A surface Ti atom (bonded to 5 O, and to N of the adsorbate; 0.7 Å below the adsorbate-free surface's top heavy atom) beside intact adsorbed pyridine on clean (101) face of TiO2 in the anatase structure (coverage 0.86 per nm²) was studied in PBEsol ΔSCF on r2SCAN+rVV10 geometries (remark: its calibration, in a metal, may not carry over; less sure for a transition metal in a compound), where its Ti 2p3/2 binding energy (referenced to the vacuum level of the adsorbate-free surface, calibrated to one measured line) equals 462.97 eV.

A surface Ti atom (bonded to 7 Si, and to O of the adsorbate; level with the adsorbate-free surface's top heavy atom) beside intact adsorbed HCHO on clean (001)-oriented C54 TiSi2 surface (coverage 0.64 per nm²) was studied in RPBE ΔSCF on r2SCAN+rVV10 geometries (remark: its lab check passed, but had no case like this; the thin slab distorts; the surface is metastable, as it has a lower form; its calibration, in a metal, may not carry over), where its BE(Ti 2p3/2) relative to the Fermi edge with single-line experimental calibration equals 453.93 eV.

A surface Ti atom (bonded to 5 N, and to Se of the adsorbate; 0.1 Å below the adsorbate-free surface's top heavy atom) beside intact adsorbed H2Se on bare TiN(100) (coverage 0.86 per nm²) was studied in PBEsol ΔSCF on r2SCAN+rVV10 geometries (remark: its lab check passed, but had no case like this; its calibration, in a metal, may not carry over), where its BE(Ti 2p3/2) relative to the Fermi edge with single-line experimental calibration equals 454.79 eV.